First-principles data

crystal, symmetry, system, theory, remark, result
"dissociative electron ionisation of an isolated H2NO molecule giving neutral HNO, H⁺ and 2 outgoing electrons", -, -, B2GP-PLYP-D3(BJ)//ωB97X-D3(BJ), not checked against measurements, thermochemical threshold energy at 0 K 16.31 eV
gas-phase conversion of MoO2F2 to MoO2(CH3O)F via protonolysis by CH3OH with release of HF, -, -, PW6B95-D3(BJ)//ωB97X-D3(BJ), the same calculation in ωB97M-V missed its lab check on transition metals' reaction enthalpies, reaction enthalpy at 298 K 2.7 kJ/mol
N_O defect in melt-quenched amorphous InGaZnO4 (quench rate: 270 K/ps), -, "fourfold-coordinated O site, originally 1.90 Å from Ga, 1.98 and 2.05 Å from two Zn, 2.19 Å from In", HISS, "a learned potential made the glass; not checked against measurements, and a related check on crystals missed; a single hole may be bound too weakly; one site in one model", effective correlation energy U 0.08 eV
amorphous In-Ga-Zn oxide (In:Ga:Zn = 4:2:3), -, "O atom (neighbours Ga at 1.87 Å (which has 4 O), Ga at 1.90 Å (4 O), In at 2.23 Å (5 O), In at 2.62 Å (5 O); 2.4 Å from the defect) at an O vacancy holding one H (charge +1; as H on metal; the missing O was bonded to 3 In; nearest metals In at 2.0 Å, In at 2.2 Å, In at 2.2 Å, Ga at 3.0 Å and Zn at 3.1 Å)", r2SCAN, such values missed their lab check; a learned potential made the glass, quadrupole coupling C_Q of ¹⁷O 3.12 MHz; field-gradient asymmetry η 0.68
CH3OH adsorbed on ethylbenzene-precovered Ru(10-15) (1.8 PhEt/nm²), -, "1.69 nm² cell, PhEt: ethylbenzene", RPBE//rev-vdW-DF2, the same calculation in rev-vdW-DF2 missed its lab check on clean surfaces, adsorption energy (negative if bound) 0.11 eV
monoclinic HfO2, P21/c, "interstitial Co, charge 0, spin 1/2, about C1 symmetry", HSE06, -, net spin on all the Co atoms 1.44 electrons; net spin on all the Hf atoms -0.33 electrons; net spin on all the O atoms -0.11 electrons
gas-phase reaction Al(CH3)3 + SiH3NHSiH3 → Al(N(SiH3)2)(CH3)2 + CH4, -, second reactant: a molecular model of an imide bridge; surface modeled: silicon nitride, PW6B95-D3(BJ)//ωB97X-D3(BJ), not checked against measurements, "activation enthalpy at 298 K (from separated reactants, singlet path) 7.5 kJ/mol"
IrAl, Pm-3m, "free-standing 0.75 nm thick (100) film, 5 atomic layers, both faces Al-terminated, 300 K, current along [010]", RPBE on rescaled r2SCAN geometries, not checked against measurements, ballistic conductance per width (Fermi level shifted by -0.2 eV) 5.04 G₀/nm; ballistic conductance per width (Fermi level shifted by -0.1 eV) 4.82 G₀/nm; ballistic conductance per width (Fermi level shifted by +0.1 eV) 5.42 G₀/nm; ballistic conductance per width (Fermi level shifted by +0.2 eV) 7.15 G₀/nm
"TiCl4 on a 2×2 InP(100) surface terminated in P dimers, one H per dimer", -, molecularly adsorbed at 0.72 per nm², RPBE-D3//r2SCAN+rVV10, not checked against measurements, adsorption energy (negative if bound) -0.99 eV
magnesium-containing Σ = 3 (112)[1-10] symmetrical tilt boundary in face-centred cubic Cu, -, "substitutional (Cu replaced), solute loading 1.6 atoms per nm²", r2SCAN, -, "shortest Mg-Cu distance 2.52 Å; Bader charge of the Mg solute 1.59 e; expansion normal to the boundary, relative to the clean one 0.13 Å"
an isolated pair of neutral K and Sb atoms, -, "lowest electronic state found, relative to the separate atoms", scalar-relativistic PBE0, not checked against measurements, interaction energy (2 Å apart) 4.398 eV; interaction energy (2.2 Å apart) 2.297 eV; interaction energy (2.4 Å apart) 0.738 eV; interaction energy (2.6 Å apart) -0.157 eV; interaction energy (2.8 Å apart) -0.753 eV
an NbOI2-type monolayer of NbOBr2, -, "at +1% biaxial strain, uniform polarization reversal at fixed lattice, s is the path length over all atoms", r2SCAN+rVV10, not checked against measurements, polar displacement of the metals along the metal-oxygen chain axis at s = 0.06 Å 0.14 Å; polar displacement of the metals along the metal-oxygen chain axis at s = 0.11 Å 0.11 Å; polar displacement of the metals along the metal-oxygen chain axis at s = 0.17 Å 0.07 Å; polar displacement of the metals along the metal-oxygen chain axis at s = 0.25 Å 0.01 Å; polar displacement of the metals along the metal-oxygen chain axis at s = 0.32 Å 0.00 Å